Calculations on an O atom (bonded to 1 In and 3 Zn; 3.90 Å from the defect) at an O vacancy with one H 3.6 Å away (charge -1; as H on metal; the missing O was bonded to 2 In and 2 Zn; the metals nearest to the vacant site are In at 1.8 Å, In at 2.1 Å, Zn at 2.3 Å, Zn at 2.4 Å and In at 3.5 Å) in amorphous InGaZnO_x (In/Ga/Zn molar ratio 1/1/4) with DFT (r2SCAN) (remark: not checked against measurements; a learned potential made the glass; it may ionize in a larger cell; metals trap two of the electrons, and in HSE06 such forms are almost never as stable as charge +1; without the cell's charged background, about 0.2 eV higher per unit of positive charge; with the core hole its sign may differ) yield an initial-state O 1s binding-energy shift (relative to its element's mean in the defect-free film) of 0.34 eV and an initial-state O 1s binding-energy shift (relative to the same atom without the defect) of 0.10 eV.